PBEsol run on tetragonal AlNi4Zr5 (#83), Sc_Zr (4-fold site), 1 in 15 finished: density of states within about 0.4 eV of the Fermi level = 0.789 states/eV per atom
SG4 run on orthorhombic Rh5RuY6 (#65) finished: density of states within about 0.4 eV of the Fermi level = 0.421 states/eV per atom
N12 run on tetragonal InRh3 (#139) finished: density of states within about 0.4 eV of the Fermi level = 1.080 states/eV per atom
r²SCAN+D3(BJ)+SOC run on cubic Pt4BaGe12 (#204) finished: density of states within about 0.4 eV of the Fermi level = 0.468 states/eV per atom
vdW-DF3-opt1 run on monoclinic Zn3Y6Si2Ge (#12) finished: density of states within about 0.4 eV of the Fermi level = 0.526 states/eV per atom, energy of mixing from Y2ZnSi and Y2ZnGe in the P4/mmm structure = 0.096 meV/atom
BEEF-vdW run on Co4AsSb3 (Pmm2), Bi substituting for As, 1 in 4 finished: density of states within about 0.4 eV of the Fermi level = 0.726 states/eV per atom
optB86b-vdW run on rhombohedral Fe2Ce5B6 (#166), neutral V_Ce (17-fold site), 52-atom cell (remark: doubtful: this method may have relaxed the cell to another structure than the given one) finished: density of states within about 0.4 eV of the Fermi level = 1.227 states/eV per atom
PBEsol run on trigonal Sn3InCuAu (#156), neutral V_In (next to 1 Au, 1 Cu and 6 Sn), 36-atom cell finished: density of states within about 0.4 eV of the Fermi level = 0.406 states/eV per atom
rev-vdW-DF2 run on tetragonal CoFeBaP2 (#119), neutral V_Ba, 25-atom cell finished: density of states within about 0.4 eV of the Fermi level = 0.442 states/eV per atom
TM run on Zr2Ti3Si4 (P21/c) finished: density of states within about 0.4 eV of the Fermi level = 0.620 states/eV per atom
vdW-DF3-opt1 run on trigonal Nb2C (#164) finished: density of states within about 0.4 eV of the Fermi level = 0.545 states/eV per atom
LDA+U run on orthorhombic TiSc3N4 (#65), O_N (next to 5 Sc and 1 Ti), 1 in 16 finished: density of states within about 0.4 eV of the Fermi level = 0.208 states/eV per atom